Simulation summary

When the reaction Ir(EtCp)(chd)(g) + 3/2 O3(g) → Ir(s) + cyclo[C(CHCH3)CHCHCHCH](g) + C6H6(g) + 3/2 O2(g) + 3/2 H2O(g) (chd: 1,3-cyclohexadiene) is calculated with rev-vdW-DF2 (remark: this method missed its lab check, putting depositions too far uphill), the electronic contribution to the reaction energy is -5.16 eV, the ΔrG at 200 °C, pi = 1 bar for every gas is -7.19 eV, the ΔrG at 300 °C, pi = 1 bar for every gas is -7.60 eV and the ΔrG at 400 °C, pi = 1 bar for every gas is -8.00 eV.
When ordered Cr-for-Mo substitution (1 per 16 Mo sites) in molybdenum [Im-3m] (neutral Mo15Cr cell of symmetry Pm-3m, in tension along [100], other stresses relaxed) is calculated with r²SCAN (remark: run without spin, though a magnetic state lies lower at the highest stress), the interatomic distance for the most elongated Mo–Mo neighbor pair under 0% tensile strain is 3.160 Å, the interatomic distance for the most elongated Mo–Mo neighbor pair under 1% tensile strain is 3.193 Å, the interatomic distance for the most elongated Mo–Mo neighbor pair under 2.5% tensile strain is 3.241 Å, the interatomic distance for the most elongated Mo–Mo neighbor pair under 5% tensile strain is 3.325 Å, the interatomic distance for the most elongated Mo–Mo neighbor pair under 7.5% tensile strain is 3.411 Å and the interatomic distance for the most elongated Mo–Mo neighbor pair under 10% tensile strain is 3.503 Å.
We ran r²SCAN on an O vacancy near the interface of orthorhombic HfO2(100) on amorphous SiO2 (0.3 Å into the orthorhombic HfO2 from interface 1, at a site bonded to 2 Hf + 1 Si) (remark: one site in one model; shallow levels aren't counted) and found that its most stable charge state for EF at the valence band maximum of orthorhombic HfO2 is 2 e and its q_stable at EF = E_CBM of orthorhombic HfO2 is -2 e.
When Re migration by the vacancy mechanism in RhSi [Pnma] (on Rh's site, paired with a vacancy of Rh, axes b < a < c) is calculated with r²SCAN, the Bader charge of Re in the lowest-energy configuration is -0.63 e, the μ(Re) in the lowest-energy state is 0 Bohr magnetons, the relaxation volume Ω_rel of the lowest-energy state is -2.3 Å3, the nearest rhenium-silicon separation in the lowest-energy state is 2.41 Å and the nearest rhenium-rhodium separation in the lowest-energy state is 2.97 Å.
We ran r2SCAN + T-matrix and Boltzmann transport on Pt at the Zn position in wurtzite zinc oxide [P63mc] (charge -1, 1 unpaired electron, Pt relaxed off the site, no free-carrier scattering, 1e20 defects/cm³) (remark: this method missed its lab check on dopants that give free carriers; the defect's scattering is probably a little low; leaves out scattering by the defect's spin or reorientation) and found that its κL (⊥ c, 300 K) is 18.2 W/m-K and its phonon thermal conductivity parallel to the c-axis at room temperature is 23.4 W/m-K.
When the K interstitial adjacent to Mg at the Si position in alpha-quartz silica [P3221] (charge 0, spin 1/2, about C1 symmetry, nucleus: Si with 4 O at 1.60 to 1.63 Å, 1.63 Å from the atom with the most spin) is calculated with r2SCAN on HSE06 geometries (remark: HSE06, which gave the structure, may spread the hole too far), the local spin population from Voronoi analysis is -0.005 electrons.
We ran HSE06-D3(BJ)//r2SCAN+rVV10 on the etch step (*Si)3CH + NF2(g) → (*Si)3C• + NHF2(g) (NF2• taking H) on 4H-SiC(000-1), with one H on each top C atom (0.98 nm² cell) (remark: on the hexagonally stacked one of this polytype's two terraces) and found that its computed pre-reaction bandgap of the thin slab with surface states is 3.52 eV, its highest occupied orbital energy of the initial slab on the absolute vacuum scale is -4.48 eV, its slab LUMO energy vs. vacuum before the reaction step is -0.96 eV, its computed HOMO–LUMO gap of the thin slab at the transition state, including surface states is 1.20 eV, its computed thin-slab band gap including surface states after the reaction step and removal of any gaseous product is 1.83 eV and its top of the slab's occupied states relative to vacuum at the end of the step, with any evolved gas removed is -4.55 eV.
We ran r2SCAN+rVV10 on the band of the antisymmetric N-H stretch of NH2 bonded to Hf (one mode per cell) at the reacting site before the step N-HfCl2(NH2)* + NH3 → N-HfCl(NH2)2* + HCl (earlier: HfCl4 binds at N-H and loses Cl as HCl, then NH3 replaces the grafted group's Cl with NH2, releasing HCl) on (0001)-oriented β-Si3N4 with 6.0 NH2 and 6.0 NH surface species per nm² (1.5 nm² cell) and found that its bond length averaged over the stretching bonds is 1.017 Å and its longitudinal Cartesian force constant between the bonded atoms is 40.2 eV/Å².
When interstitial S (S_i) diffusion in dimolybdenum carbide [Pbcn] (at rest S takes a site of C and pushes that atom out, in the slowest direction, along [010]) is calculated with r2SCAN + harmonic transition-state theory (remark: not checked against measurements; the lowest interstitial has a host atom off its site, which may take a high barrier to reach; in the undisturbed crystal it would dissolve less, bind to vacancies more strongly and perhaps move faster; one saddle of the network is mostly a move of host atoms, with an assumed prefactor; most of the impurity would be trapped at vacancies, so a measured diffusivity would be lower; reaching this path from the most stable site may cost more), the common logarithm of the diffusion constant in m² s⁻¹ at 100 °C is -40.9, the common logarithm of the diffusion constant in m² s⁻¹ at 400 °C is -25.8, the common logarithm of the diffusion constant in m² s⁻¹ at 800 °C is -18.8, the effective activation energy of diffusivity, −kB d(ln D)/d(1/T), at 400 °C is 2.51 eV and the log₁₀[D₀/(m² s⁻¹)] at 400 °C is -7.0.
When the polar Pca2₁ phase of HfO2 with 6.25 cat.% Tb and compensating vacancies on 1.56% of O sites (stress-free, one quasi-random Hf30Tb2O63 cell, uniform polarization reversal through the tetragonal structure) is calculated with HSE06 on r2SCAN+rVV10 geometries (remark: the tetragonal structure is distorted; 4f levels left out), the computed Eg (at the transition state) is 5.4 eV.
We ran PBEsol on the surface step with line direction [1-12] on the (110) plane of rhodium [Fm-3m] (unreconstructed, one layer high, from the vicinal (5 3 -1) surface with terraces 4.4 Å wide, for the Rh atom with 11 neighbours within 3.20 Å) and found that its outward relaxation perpendicular to the vicinal surface relative to the bulk-terminated position is 0.00 Å, its mean bond strain with respect to the bulk crystal is -0.5 % and its centre of gravity of the occupied d states referenced to the Fermi energy is -2.97 eV.
We ran HISS on nitrogen on the oxygen site near the interface of a-Al2O3 on a-InGa3Zn2O8 (6.3 Å into the amorphous InGa3Zn2O8 from interface 1) (remark: one site in one model; a metastable level in HSE06; the glass itself may hold the carrier; includes a wider rearrangement of the stack; an unsure charge correction; the same calculation in HSE06 missed its lab check) and found that its (+4/+3) charge transition level above the VBM of amorphous InGa3Zn2O8 is 3.72 eV.
We ran r²SCAN on an O atom (bonded to 2 In and 2 Ga; 3.24 Å from the defect) at an O vacancy holding one H (charge -1; as H on metal; the missing O was bonded to 1 In, 2 Ga and 1 Zn; nearest metals Ga at 1.6 Å, Ga at 1.6 Å, Zn at 2.1 Å, In at 2.1 Å and In at 3.7 Å) in a-InGaZnO (In:Ga:Zn = 2:1:1) (remark: such values missed their lab check; a learned potential made the glass; it may ionize in a larger cell; metals trap two of the electrons, and in HSE06 such forms are almost never as stable as charge +1; the sign means little, as η is near 1) and found that its C_Q(¹⁷O) is 2.02 MHz and its EFG asymmetry parameter η is 0.99.
When the band of the antisymmetric deformation of CH3 bonded to N (4 modes per cell) at the reacting site after the step Si-H* + Mo(NtBu)2(NMe2)2 → Si-Mo(NtBu)2(NMe2)* + HNMe2 on Si(100)-(2×1)-H phase with all dimers doubly occupied as H–Si–Si–H (1.2 nm² cell) is calculated with r2SCAN+rVV10 (remark: not checked against measurements; the product may have lower forms), the absolute IR intensity A per cell (E-field perpendicular to the surface) is 2.8 km/mol.
We ran rev-vdW-DF2 on substitutional Ag at the Ni site 4.3 Å below the Al-terminated NiAl(100) surface (remark: this method missed its lab check on pure metals; the clean slab may be magnetic; run without spin, though it may be magnetic) and found that its E_f(Ag_Ni) vs. solid Ag and FM bulk Ni is 1.69 eV.
When H in place of one Ni atom 0.7 Å below the Ni-terminated δ-Ni2Si(100) surface (axes b < a < c, H sits at the side of the vacancy, whose formation is included) is calculated with RPBE on rescaled rev-vdW-DF2 geometries (remark: the same calculation in rev-vdW-DF2 missed its lab check on pure metals; the clean slab may be magnetic), the E_sub(H_Ni), references ½ H2 gas and FM solid Ni is 0.78 eV.